Computed values

At the transition-state theory on rev-vdW-DF2//r²SCAN+rVV10 level, ZrCl4 adsorbed on a full inhibitor layer of (dimethylamino)trimethylsilane (bound by SiMe3(NMe2) + H* → SiC3H9* + C2H7N; 2.8 per nm²) on amorphous SiO$_{2}$ surface bearing 4.1 OH groups per nm² (1.45 nm² slab cell, gas phase at 10 Pa) (remark: not checked against measurements; one patch of a glass that a learned potential made; the slab has a lower form; with estimated vibrations) shows a log10 of the fractional coverage of physisorbed or chemisorbed intact molecules in equilibrium with the gas at 250 °C, not counting reactions of -9.2.
According to transition-state theory on rev-vdW-DF2//r²SCAN+rVV10, MoCl5 adsorbed on a full inhibitor layer of 3-hexyne (bound by hexyne + H* → C6H11*; 2.7 per nm²), less one molecule per cell, on amorphous TiO$_{2}$ surface bearing 4.1 OH groups per nm² (1.46 nm² slab cell, gas phase at 10 Pa) (remark: not checked against measurements; one patch of a glass that a learned potential made; with estimated vibrations) has a log10 of the fractional coverage of physisorbed or chemisorbed intact molecules in equilibrium with the gas at 400 °C, not counting reactions of -4.3.
At the transition-state theory on r²SCAN+rVV10 level, MoCl5 adsorbed on a full inhibitor layer of benzotriazole (bound by benzotriazole → C6H5N3*; 2.0 per nm²), less one molecule per cell, on clean tungsten (110) surface (1.48 nm² slab cell, gas phase at 10 Pa) (remark: not checked against measurements; with estimated vibrations) shows a log10 of the fractional coverage of physisorbed or chemisorbed intact molecules in equilibrium with the gas at 400 °C, not counting reactions of 0.0.
At the transition-state theory on ωB97M-V//r²SCAN+rVV10 level, aniline adsorbed on Si(100)-(2×1):H with one H per dimer atom (1.18 nm² slab cell, gas phase at 10 Pa) (remark: not checked against measurements) shows a log10 of the fractional coverage of physisorbed or chemisorbed intact molecules in equilibrium with the gas at 250 °C, not counting reactions of -8.4.
According to transition-state theory on r²SCAN+rVV10, (2,4-dimethylpentadienyl)(ethylcyclopentadienyl)ruthenium adsorbed on a full inhibitor layer of aniline (bound by aniline → C6H6N* + ½ H2; 1.9 per nm²) on clean ruthenium (0001) surface (1.57 nm² slab cell, gas phase at 10 Pa) (remark: not checked against measurements; with estimated vibrations) has a log10 of the fractional coverage of physisorbed or chemisorbed intact molecules in equilibrium with the gas at 250 °C, not counting reactions of -5.4.
At the transition-state theory on optB88-vdW//r²SCAN+rVV10 level, tetrakis(ethylmethylamido)hafnium adsorbed on clean TiN (100) facet (1.16 nm² slab cell, gas phase at 10 Pa) (remark: not checked against measurements; crowded by its periodic images) shows a log10 of the fractional coverage of physisorbed or chemisorbed intact molecules in equilibrium with the gas at 250 °C, not counting reactions of 0.0.
According to transition-state theory on r²SCAN+rVV10, bis(tert-butylimido)bis(dimethylamido)molybdenum adsorbed on a full inhibitor layer of (dimethylamino)trimethylsilane (bound by SiMe3(NMe2) → SiC5H14N* + ½ H2; 2.0 per nm²) on clean molybdenum (110) surface (1.54 nm² slab cell, gas phase at 10 Pa) (remark: not checked against measurements; the inhibitors move aside, over an unknown barrier; with estimated vibrations) has a log10 of the fractional coverage of physisorbed or chemisorbed intact molecules in equilibrium with the gas at 250 °C, not counting reactions of -4.2.
At the transition-state theory on rev-vdW-DF2//r²SCAN+rVV10 level, MoO2Cl2 adsorbed on a full inhibitor layer of acetic acid (bound by AcOH + NH2* → C2H3O2* + NH3; 4.3 per nm²), less one molecule per cell, on amorphous Si$_{3}$N$_{4}$ film surface with NH$_{2}$ and NH site densities of 4.3 and 4.3 nm⁻², respectively (1.16 nm² slab cell, gas phase at 10 Pa) (remark: not checked against measurements; one patch of a glass that a learned potential made; the slab has a lower form; with estimated vibrations) shows a log10 of the fractional coverage of physisorbed or chemisorbed intact molecules in equilibrium with the gas at 400 °C, not counting reactions of -5.6.